A Ga atom (bonded to 5 O; 3.41 Å from the defect) at an O vacancy (charge 0; the missing O was bonded to 1 In and 2 Ga; nearest metals Ga at 1.8 Å, In at 1.8 Å, Ga at 2.6 Å, Ga at 3.3 Å and Ga at 3.3 Å) in amorphous In-Ga-Zn-O (In:Ga:Zn = 1:4:1) was studied in HSE06 on r2SCAN geometries (remark: such values missed their lab check; a learned potential made the glass; the sign means little, as η is near 1), where its quadrupole coupling C_Q of ⁷¹Ga equals 18.6 MHz. A Ga atom (bonded to 5 O; 3.28 Å from the defect) at an O vacancy with one H 3.5 Å away (charge -1; as H on metal; the missing O was bonded to 3 In and 1 Zn; the metals nearest to the vacant site are Zn at 1.5 Å, Zn at 1.7 Å, Zn at 1.8 Å, Zn at 2.4 Å and Zn at 3.2 Å) in glassy InGaZnO4 was studied in r²SCAN (remark: such values missed their lab check; a learned potential made the glass; metals trap two of the electrons, and in HSE06 such forms are almost never as stable as charge +1; includes a lasting rearrangement of the glass), where its quadrupole coupling C_Q of ⁷¹Ga equals -19.2 MHz and its field-gradient asymmetry η equals 0.14. A Ga atom (bonded to 5 O; 3.93 Å from the defect) at an O vacancy (charge +2; the missing O was bonded to 3 Ga; nearest metals Ga at 1.8 Å, Ga at 2.4 Å, Ga at 2.6 Å, Ga at 2.9 Å and Ga at 3.3 Å) in Ga-Zn-O in the amorphous phase (Ga:Zn at. ratio 5:1) was studied in r²SCAN (remark: such values missed their lab check; a learned potential made the glass; includes a lasting rearrangement of the glass), where its quadrupole coupling C_Q of ⁷¹Ga equals -27.8 MHz and its field-gradient asymmetry η equals 0.60. A Ga atom (bonded to 5 O; to 4 O without the defect; 3.73 Å from the defect) at an O vacancy (charge +2; the missing O was bonded to 3 Ga; nearest metals Ga at 2.0 Å, Ga at 2.1 Å, Ga at 2.2 Å, In at 3.2 Å and Ga at 3.7 Å) in In-Ga-O in the amorphous phase (In:Ga at. ratio 1:2) was studied in r²SCAN (remark: such values missed their lab check; a learned potential made the glass; includes a lasting rearrangement of the glass), where its quadrupole coupling C_Q of ⁷¹Ga equals 23.3 MHz and its field-gradient asymmetry η equals 0.71. Within LAK on r2SCAN geometries, a Ga atom (bonded to 4 O; to 5 O without the defect; 3.78 Å from the defect) at an O vacancy (charge +2; the missing O was bonded to 3 In and 1 Zn; nearest metals Zn at 2.4 Å, In at 2.4 Å, In at 2.5 Å, In at 2.7 Å and In at 2.9 Å) in amorphous In-Ga-Zn-O (In:Ga:Zn = 1:3:6) (remark: such values missed their lab check; a learned potential made the glass; includes a lasting rearrangement of the glass) is found to have a quadrupole coupling C_Q of ⁷¹Ga of 20.6 MHz. Within r²SCAN, a Ga atom (bonded to 5 O at 1.83 to 2.08 Å) in amorphous In-Ga-Zn-O (In:Ga:Zn = 3:2:1) (pristine structure from quench run 5) (remark: such values missed their lab check; a learned potential made the glass) is found to have a quadrupole coupling C_Q of ⁷¹Ga of -28.6 MHz and a field-gradient asymmetry η of 0.32. Within HSE06 on r2SCAN geometries, a Ga atom (bonded to 4 O at 1.82 to 1.88 Å) (the highest in coupling of 4 such) in Ga-Zn-O in the amorphous phase (Ga:Zn at. ratio 2:1) (pristine structure from quench run 3) (remark: such values missed their lab check; a learned potential made the glass) is found to have a quadrupole coupling C_Q of ⁷¹Ga of 19.6 MHz. Within LAK on r2SCAN geometries, a Ga atom (bonded to 4 O; to 5 O without the defect; 3.81 Å from the defect) at an O vacancy (charge +2; the missing O was bonded to 4 Ga; nearest metals Ga at 2.2 Å, Ga at 2.3 Å, Ga at 3.1 Å, Ga at 3.1 Å and Ga at 3.1 Å) in In-Ga-O in the amorphous phase (In:Ga at. ratio 1:5) (remark: such values missed their lab check; a learned potential made the glass; includes a lasting rearrangement of the glass) is found to have a quadrupole coupling C_Q of ⁷¹Ga of -21.2 MHz.